We ran r2SCAN on the (0001) face of Nb₂ZrC₂ (space group P3̄m1) and found that its meta-GGA (r2SCAN) adsorption energy for *H is -1.25 eV, its ΔE_ads(OH) at the r²SCAN level is -2.089 eV and its r2SCAN adsorption energy of H relative to that of OH is 0.84 eV.
We ran r²SCAN0 on cubic HfO₂ and found that its calculated minimum direct energy gap is 6.54 eV, its density is 10.93 g cm⁻³ and its decomposition energy (negative if stable) is 70 meV/atom. When it is measured, the density is 10.3 g/cm³ (fluorite, high-temperature phase). When HfO2 (phase not stated) is measured, the smallest direct gap is 5.9 eV.
We ran r²SCAN+rVV10 on Cu₂Ti₃ (space group I4/mmm) and found that its modulus of elasticity in shear is 57 GPa and its Young's modulus of elasticity is 150 GPa.
When PtRbSi (space group Cmce) is calculated with r2SCAN, the density is 5.88 g cm⁻³, the decomposition energy (negative if stable) is -28 meV/atom, the cohesive energy per atom is 4.27 eV per atom and the DOS(E_F) is 0.23 per eV per atom.
We ran r2SCAN on the (101̄) face of Ag₃Pd₆Ge (space group P2₁/m) and found that its electron work function is 4.45 eV.
We ran r²SCAN+rVV10 on the (011) face of Pd₃BaSb (space group Imma) and found that its surface energy γ is 0.92 J/m^2.
When HfZr9In2 (space group P4/mmm) is calculated with r²SCAN+rVV10, the modulus of elasticity in shear is 50 GPa and the Young's modulus of elasticity is 129 GPa.
We ran r²SCAN+rVV10 on KTaP₂O₈ (space group C2/m) and found that its volume is 14.4 A^3/atom.
When the (110) face of V₂HfO₆ (space group Pbcn) (on: anion) is calculated with r²SCAN+U, the H adsorption energy at an anion site is -0.97 eV.
We ran HSE06 on Cd2AuGaTe2S2 (space group Cm) and found that its calculated band gap E_g is 0.32 eV.
When AlY (space group Pm3̄m) is calculated with r2SCAN, the density is 4.12 g cm⁻³, the decomposition energy (negative if stable) is 42 meV/atom, the cohesive energy per atom is 4.30 eV per atom and the DOS(E_F) is 0.32 per eV per atom. In the lab, AlY (Cmcm) shows a density of 3.921 g/cm³ (X-ray density).
We ran r²SCAN+rVV10 on the (100) face of NbCsSBr₄ (space group C2) and found that its semilocal electron affinity χ = E_vac − E_C is 5.10 eV and its semilocal IP is 7.09 eV.
We ran G0W0@r²SCAN, with the vacuum from r²SCAN on the (10-1) surface of Mg4TiN4 (space group P-1) and found that its EA (G0W0, most stable surface) is 2.18 eV and its G₀W₀ ionization energy (IE) of the lowest-energy facet is 5.20 eV.
We ran r2SCAN on the (101̄0) face of ScTe (space group P6₃/mmc) and found that its adsorption energy of intact NH₃ (r²SCAN) is -1.13 eV.
We ran r2SCAN on Ba4Ru3O10 (space group Cmce) and found that its net magnetization is 0.00 Bohr magnetons per atom.
We ran r2SCAN on the (101̄0) face of BiPd₂Te (space group P6̄m2) (remark: on the Bi side of (10−10), S next to Bi and Pd, H to Pd) and found that its activation barrier E_a for H₂S(ads) dissociation calculated with the r2SCAN functional is 0.59 eV, its dissociative adsorption barrier of gas-phase H₂S (r2SCAN) is 0.39 eV, its r2SCAN dissociative adsorption energy of H₂S (adjacent fragments) is 0.31 eV and its r2SCAN TS energy for H₂S dissociation relative to the gas-phase molecule and clean surface is 0.386 eV.